First-principles data

Compound	System	Method	Remark	Initial-state O 1s binding-energy shift (relative to its element's mean in the defect-free film) [eV]	Initial-state O 1s binding-energy shift (relative to the same atom without the defect) [eV]
amorphous InGaZnO₄	O atom (bonded to 2 In and 1 Ga; 2.71 Å from the defect) at an O vacancy (charge +2; the missing O was bonded to 2 In and 1 Zn; nearest metals In at 2.2 Å, Ga at 2.4 Å, Zn at 2.7 Å, Ga at 3.0 Å and In at 3.0 Å)	r2SCAN	not checked against measurements; a learned potential made the glass; without the cell's charged background, about 0.2 eV higher per unit of positive charge; with the core hole its sign may differ	0.39	0.28